Simulation summary

At the rev-vdW-DF2 level, a CN overlayer on the Si-terminated (011) face of IrSi (b < a < c axis setting) (1.57 nm² of surface per periodic cell) (remark: not checked against measurements; the surface itself rearranges; at best metastable in rev-vdW-DF2; may be far too high, as forms that rebuild the surface were set aside) shows a mean energy of formation per adspecies at a surface density of 13.3 nm⁻², relative to CH4(g), NH3(g) and H2(g) of 3.37 eV.
At the B3LYP-D4/C-PCM with no outer waters level, VCl2(OH)(H2O)3⁺ (aq) (doublet state, octahedral geometry) shows a shortest V–Cl bond length of 2.297 Å, a greatest distance from V to a bonded Cl atom of 2.305 Å, a V–OH distance of 1.694 Å, a distance from V to the nearest coordinated water oxygen of 2.006 Å and a max. vanadium–water bond length r(V–Ow) of 2.133 Å.
According to harmonic transition-state theory on rev-vdW-DF2, TiI4* + SiH3* -> TiI3* + SiH3I* on Si/Ti-terminated Ti5Si3 (0001) (remark: this method missed its lab check on barriers; the program warned about an electronic state; an adsorbate has partly split) has a log10 of the reverse rate constant in s⁻¹ at 300 °C, per site at unit coverages of -4.1.
According to CCSD(T)//ωB97X-D3(BJ), the gas-phase dissociative ionization e⁻ + RuS → Ru + S⁺ + 2 e⁻ (remark: not checked against measurements; an atom's spin-orbit lowering may be too small) has a thermochemical threshold at 0 K of 14.24 eV.